Compound & Space group & Case & Functional & Remark & Formation energy [eV/atom] & observed \\
\hline
In3Cu5O4 & C2/m & - & GGA-PBE & - & -0.41 & - \\
MoVS$_4$ & P$\bar{6}$m2, hexagonal & - & SevenNet-0 (machine-learned potential) & doubtful: it includes the strain energy of another functional's geometry & -0.86 & - \\
VSiC$_2$ & Pm, monoclinic & - & GGA-PBE & doubtful: it includes the strain energy of another functional's geometry & -0.10 & - \\
FePtNi & Imm2, orthorhombic & - & MACE-MPA-0 (machine-learned potential) & - & -0.17 & - \\
Co$_2$BO$_3$F & Pnma, orthorhombic & - & PBE+U & - & -2.09 & - \\
β-AlGaO$_3$ & - & - & MACE-MPA-0 (machine-learned potential) & - & -2.57 & - \\
In$_7$P$_5$As$_2$ & C2, monoclinic & ordered C2 structure with 52% unlike-atom pairs & SCAN & doubtful: it includes the strain energy of another functional's geometry & -0.33 & - \\
HfZrTiSe$_6$ & R3, rhombohedral & - & rSCAN & doubtful: it includes the strain energy of another functional's geometry & -1.45 & - \\
Ba$_2$ZnBi$_2$ & Ibam, orthorhombic & - & PET-OMat-S (machine-learned potential) & - & -0.73 & - \\
Sn$_2$SSe & R$\bar{3}$m, rhombohedral & - & GGA-PBE & - & -0.42 & - \\
LiScAs$_2$O$_7$ & C2, monoclinic & - & DFT-LDA & - & -2.13 & - \\
TiSiC$_2$ & R3m, rhombohedral & - & PET-MAD-S 1.6 (machine-learned potential) & - & -0.22 & - \\
HgZnSSe & Pmm2, orthorhombic & - & GGA-PBEsol & - & -0.45 & - \\
Ta$_3$Nb$_3$Sn$_2$ & R32, rhombohedral & - & GGA-PBEsol & - & -0.15 & - \\
SnZnSeTe & Pm, monoclinic & - & r²SCAN & - & -0.38 & - \\
InB5N6 & P-6m2 & - & DFT-LDA & doubtful: it includes the strain energy of another functional's geometry & 0.22 & - \\
Ba$_2$HfZrSe$_6$ & P$\bar{3}$m1, trigonal & - & GGA-PBE & - & -1.62 & - \\
WMoSe$_2$Te$_2$ & P3m1, trigonal & - & PBE+D3(BJ) & - & -0.37 & - \\
Sc$_2$BiFeO$_6$ & Cm, monoclinic & - & LAK & doubtful: it includes the strain energy of another functional's geometry & -2.57 & - \\
Cs2SnBr3I3 & Fmm2 & - & PET-MAD-S 1.6 (machine-learned potential) & - & -1.40 & - \\
InB$_7$N$_8$ & Cmm2, orthorhombic & - & DFT-LDA & doubtful: it includes the strain energy of another functional's geometry & -0.96 & - \\
LiAgIn2Te4 & I-4 & - & r²SCAN & doubtful: it includes the strain energy of another functional's geometry & -0.58 & - \\
In$_4$Al$_2$P$_3$Sb$_3$ & Cm, monoclinic & - & LAK & doubtful: it includes the strain energy of another functional's geometry & -0.30 & - \\
CsNi$_4$F$_{13}$ & I$\bar{4}$, tetragonal & - & PBE+U & - & -1.88 & - \\
VW$_2$MoSi$_8$ & P4/mmm, tetragonal & - & GGA-PBE & - & -0.40 & - \\
PbHgLa$_{2}$Si$_{2}$ & Imm2 & - & optB88-vdW & doubtful: it includes the strain energy of another functional's geometry & -0.40 & - \\
Hf5C2Ge2Sn & R3m & - & r²SCAN & - & -0.13 & - \\
Ge$_2$Ga$_2$Te$_5$ & P$\bar{3}$m1, trigonal & - & rVV10 & - & -0.12 & - \\
WTiO4 & P-6m2 & - & r²SCAN & doubtful: it includes the strain energy of another functional's geometry & -2.36 & - \\
alpha-PbF2 & Pnma & - & PET-MAD-S 1.6 (machine-learned potential) & doubtful: it includes the strain energy of another functional's geometry & -2.59 & formation enthalpy -664 kJ/mol (orthorhombic) \\
CdVO$_3$ & Cmmm, orthorhombic & - & GGA-PBEsol & - & -1.59 & - \\
Cd$_3$Mg$_3$SSe$_5$ & P3m1, trigonal & - & SevenNet-l3i5+D3(BJ) (machine-learned potential) & - & -0.91 & - \\